DFT results

At the optB88-vdW level, a Pb substitutional on Sb (Pb(Sb)) in orthorhombic Sb2Te3 [Fdd2, orthorhombic] (1 in every 12 substituted) (remark: doubtful: it includes the strain energy of another functional's geometry) shows a ΔE_sub of -0.30 eV.
According to HSE, the (11-20) surface of La2PdNiSb2 [P-6m2] (4.5 Å film) (remark: doubtful: it includes the strain energy of another functional's geometry) has a γ_surf of 0.96 J/m2.
According to HSE, a Pb substitutional on Ga (Pb(Ga)) in cubic Cr6GaGe [Pm-3, cubic] (1 in every 4 substituted) (remark: doubtful: it includes the strain energy of another functional's geometry) has a ΔE_sub of 3.12 eV.
According to GGA-PBEsol, an Ag substitutional on In (Ag(In)) in TiAl3-type Pd3In [I4/mmm, tetragonal] (1 in every 8 substituted) has a N(E) within ~0.4 eV of EF of 0.707 states/eV per atom.
According to SevenNet-0 (machine-learned potential), rhombohedral MgYLuNi9 [R3m, rhombohedral] has an average volume per atom of 13.7 Å³/atom.
At the TM level, tetragonal Mg2ScGe [P4/mmm, tetragonal] shows a N(E) within ~0.4 eV of EF of 0.364 states/eV per atom.
According to r²SCAN, hexagonal ZrCu2Sn [P63/mmc, hexagonal] has a N(E) within ~0.2 eV of EF of 0.201 states/eV per atom.
At the r²SCAN level, rhombohedral LiAlS2 [R3m, rhombohedral] shows a bulk modulus of 65 GPa.
At the GGA-PBEsol level, the (10-11) surface of rhombohedral Ni2CuGe4 [R-3m, rhombohedral] (9.8 Å thin film) shows a γ_surf of 1.05 J/m2.
According to r²SCAN, Ga substituting for Cu (site 2 of 2) in Cu3SbSe4 [I-42m] (1 in 12) has a ΔE_sub of -0.31 eV.
At the BEEF-vdW level, Pb substituting for Mg (15-fold site) in CaMg6Zn6 [P6/mmm] (1 in 18) shows a N(E) within ~0.4 eV of EF of 0.354 states/eV per atom.
At the rev-vdW-DF2 level, a (110) slab of Y2CuGa (thickness ≈ 7 Å, Au substituted for the outermost Ga) shows a N(E) within ~0.2 eV of EF of 0.821 states/eV per atom.
According to LDA, a Pb substitutional on W (Pb(W)) in tetragonal W2B [I4/mcm, tetragonal] (25% Pb doping) has a N(E) within ~0.4 eV of EF of 0.479 states/eV per atom.
At the GGA-PBEsol level, Al substituting for Ge in GeSi4C4Sn [Cm] (1 in 5) shows a ΔE_sub of 0.30 eV.
At the r²SCAN level, the (010) surface of Mg3In2Ga [Cmmm] (20.4 Å film) shows a N(E) within ~0.2 eV of EF of 0.387 states/eV per atom.
According to LDA, orthorhombic Ag4Cu [Cmcm, orthorhombic] has a N(E) within ~0.2 eV of EF of 0.258 states/eV per atom.
According to r²SCAN, the (11-20) surface of hexagonal IrCo2Ni [P-6m2, hexagonal] (5.2 Å thin film) has a N(E) within ~0.2 eV of EF of 0.921 states/eV per atom, a spin polarization near EF of -67.84 % and a maximum atom-resolved spin moment of 2.168 μB.
According to GGA-PBEsol, monoclinic In2Te3 [Cm, monoclinic] has a lattice parameter a of 7.532 Å, a cell parameter along the b axis of 13.08 Å and a unit cell dimension c of 4.360 Å.
According to HSE, the (100) surface of tetragonal CaPt3P [I4mm, tetragonal] (4.0 Å thin film) has a workfunction of 3.79 eV.
At the rSCAN level, a Sb substitutional on Ge (Sb(Ge)) (site 2 of 3) in orthorhombic Nb2W2Ge3Si5 [Pmm2, orthorhombic] (1 in every 6 substituted) (remark: doubtful: it includes the strain energy of another functional's geometry) shows a ΔE_sub of 0.93 eV.
According to TM, tetragonal Hf5MnFe4 [P4/mmm, tetragonal] (remark: doubtful) has a spin polarization near EF of -35.50 % and a maximum atom-resolved spin moment of 0.414 μB.
At the GGA-PBEsol level, a neutral Ag vacancy (V(Ag)) in tetragonal Y2CrAgC [P4/mmm, tetragonal] (30-atom simulation cell) shows a N(E) within ~0.4 eV of EF of 0.636 states/eV per atom, a spin polarization near EF of -18.10 %, a M_tot per cell of 13.86 μB and a maximum atom-resolved spin moment of 2.029 μB.
According to HSE, a Pb substitutional on In (Pb(In)) in orthorhombic InAlS2 [Pnma, orthorhombic] (6.25% Pb doping) has a theoretical largest gap near EF of 1.086 eV and a theoretical ε(lowest unoccupied) − ε(highest occupied) of 0.000 eV.
At the LDA level, a 2D sheet of monoclinic NbNi2Te2Se [P21/m, monoclinic] (thickness 1 layer) shows a N(E) within ~0.2 eV of EF of 0.497 states/eV per atom.